DFT results

When an H atom (of a hydroxyl; nearest O at 0.984 and 1.76 Å; its O has Zn at 1.97 Å (which has 4 O), Zn at 2.06 Å (4 O), Ga at 2.10 Å (5 O)) at interstitial H (charge +1; as a hydroxyl; nearest metals Zn at 2.3 Å, Zn at 2.5 Å, Ga at 2.7 Å, Ga at 3.0 Å and In at 3.0 Å) in melt-quenched amorphous InGaZnO4 (quench rate 270 K/ps) is calculated with r²SCAN (remark: such values missed their lab check, which had only other elements; a learned potential made the glass), the ²H quadrupole coupling C_Q (eQV_zz/h) is 0.236 MHz and the η (EFG) is 0.05.
We ran LAK on r²SCAN geometries on an H atom (neighbours Ga at 1.56 Å (which has 3 O); nearest O at 2.77 and 2.84 Å) at an O vacancy holding one H (charge -1; as H on metal; the missing O was bonded to 1 In and 2 Ga; nearest metals Ga at 2.0 Å, Ga at 2.2 Å, In at 2.3 Å, In at 2.8 Å and In at 3.5 Å) in amorphous In-Ga oxide (In:Ga = 1:1) (remark: such values missed their lab check, which had only other elements; a learned potential made the glass; metals trap two of the electrons, and in HSE06 such forms are almost never as stable as charge +1; includes a lasting rearrangement of the glass) and found that its ²H quadrupole coupling C_Q (eQV_zz/h) is 0.078 MHz and its η (EFG) is 0.09.
When an H atom (neighbours Zn at 1.62 Å (which has 3 O), Zn at 1.71 Å (3 O); nearest O at 2.42 and 2.97 Å) at an O vacancy holding one H (charge +1; as H on metal; the missing O was bonded to 4 Zn; nearest metals Zn at 1.9 Å, Zn at 2.0 Å, Zn at 2.1 Å, Zn at 3.1 Å and Zn at 3.1 Å) in indium zinc oxide (amorphous, 1 In per 5 Zn) is calculated with HSE06 on r²SCAN geometries (remark: such values missed their lab check, which had only other elements; a learned potential made the glass), the ²H quadrupole coupling C_Q (eQV_zz/h) is 0.059 MHz and the η (EFG) is 0.58.